DFT results

1. YSc3BN5 (space group Imm2): HSE calculated direct band gap 0.889 eV, median photon energy hν for optical transitions 4.343 eV
2. Li3BiSe4 (space group I-42m): PET-OMat-S (machine-learned potential) average volume per atom 26.6 A^3/atom
3. KInMo2O8 (space group P-3m1): HSE ρ 3.600 g/cm³, ⟨d_NN⟩ 1.876 Å, unit-cell edge length a 5.845 Å, c-axis lattice parameter 7.386 Å, mean distance d_avg of the 20 nearest atoms from the K site 3.414 Å
4. SrB2S4 (space group R-3), ε_biax = +2% in the (0001) plane: r²SCAN (remark: doubtful) m_e* 1.40 m_e
5. CoPt2Fe (space group P4/mmm): WC average volume per atom 13.3 A^3/atom
6. C8H32B6CrO2 (space group P2_1/c), at 3 GPa: r2SCAN+rVV10 (remark: not the ground state; doubtful: the run may have ended in a false, metastable or unconverged electronic or spin state) net spin moment 0.04 μB/atom
7. RbLiRhF6 (space group P312): TASK maximum site-projected spin moment 0.711 μ_B
8. SrPbZn2Cl8 (space group I-4): r²SCAN median photon energy hν for optical transitions 9.113 eV
9. K2Li2SeTe (space group P4mm): SevenNet-0 (machine-learned potential) (remark: without LO-TO splitting) highest phonon wavenumber at q = 0 (without LO–TO splitting) 295 cm-1
10. WMo7 (space group Fm-3m): rVV10 density of states within about 0.2 eV of the Fermi energy 1.360 states/eV per atom
11. PrBr3 (praseodymium(III) bromide) (space group Cmcm): TASK net spin moment 0.50 μB/atom
12. InBiO4 (space group Cmcm), lattice parameters set to InVO4 values: HSE ⟨d_NN⟩ 1.991 Å, mean distance d_avg of the 4 nearest atoms from the Bi site 1.975 Å